* oxygen-bridged dimer H3C–Si–O–Si(NH)–CH3: VASP (PBE, initial state) Si 2p shift of the right atom 0.36 eV
* HO–Si(O)(O)–O–Si–Cl dimers at +1% strain: Quantum ESPRESSO (PBE, equivalent core) Si 2p shift of the right atom 1.77 eV
* Si–CH2–Si dimer bearing H3CO on the left Si atom and CH3 on the right: VASP (PBE, initial state) Si 2p shift of the right atom -0.06 eV
* Cl–Si(O)–Si–Cl dimers: r²SCAN ΔSCF with a full core hole Si 2p shift of the right atom 0.76 eV
* H3CO–Si(μ-NH)Si–H surface dimer (strain ε = +0.5%): Quantum ESPRESSO (PBE, equivalent core) Si 2p shift of the right atom 0.93 eV
* surface of H2N–Si(NH)–Si–PH2 dimers at a strain of −1.9%: Quantum ESPRESSO (PBE, equivalent core) Si 2p shift of the right atom 0.27 eV
* F–Si(O)–Si–CH3 dimers at +1% strain: VASP (PBE, initial state) Si 2p shift of the right atom -0.15 eV
* Cl/Br-terminated Si surface made up of Cl-Si-Si-Br dimers: Quantum ESPRESSO (PBE, equivalent core) Si 2p shift of the right atom 0.58 eV
* surface with H-Si-O-Si-Br dimer units at a strain of +2%: VASP (PBE, initial state) Si 2p shift of the right atom 1.00 eV
* Si dimer terminated by H on the left atom and CH3 on the right: VASP (PBE, half hole) Si 2p shift of the right atom 0.37 eV
* H–Si–O–Si–Cl dimers: VASP (PBE, initial state) Si 2p shift of the right atom 1.06 eV
* NC–Si–CH2–Si–NH2 dimers at −1.35% strain: VASP (PBE, half hole) Si 2p shift of the right atom 0.64 eV
* HO/Br-terminated Si dimer (HO–Si–Si–Br): VASP (PBE, half hole) Si 2p shift of the right atom 0.69 eV
* NC–Si–Si–CN surface dimer under +1% strain: VASP (PBE, initial state) Si 2p shift of the right atom 0.18 eV
* Cl–Si(O)(O)–CH2–Si–F dimers at −1% strain: Quantum ESPRESSO (PBE, equivalent core) Si 2p shift of the right atom 1.48 eV
* +0.5%-strained HS–Si(O)–Si–F dimer configuration: VASP (PBE, half hole) Si 2p shift of the right atom 0.96 eV